Simulation summary

DFT-HSE06 predicts that O-site N with added H close to the a-Al2O3/a-InGaZnO4 interface (a-InGaZnO4 side of interface 1, d = 0.2 Å) (remark: one site in one model; includes a wider rearrangement of the stack; its depth differs with its charge; the passivant doesn't stay bonded at the defect; an unsure charge correction; not checked against measurements) has a passivation reaction energy referenced to H2 molecules, with the Fermi level at mid-gap of amorphous InGaZnO4 (negative = exothermic) of -1.62 eV.
DFT-HSE06 predicts that a normal Si–Si bond plus one extra H atom near the interface of SiO2 with Si0.75Ge0.25(001) pseudomorphically strained to Si (depth in Si0.75Ge0.25 = 1.6 Å, relative to interface 1) (remark: one site in one model; not checked against measurements) has an energy change upon passivation, with atoms supplied by or released as H2 molecules and the Fermi energy at the center of the Si0.75Ge0.25 bandgap (negative when exothermic) of 1.17 eV.